Simulation summary

Crystal, Case, Theory, Bi–C bond length [Å]
gaseous trimethylbismuth (BiMe3), "Bi atom (bonded to 3 C), single molecule in vacuum", r²SCAN+rVV10, 2.26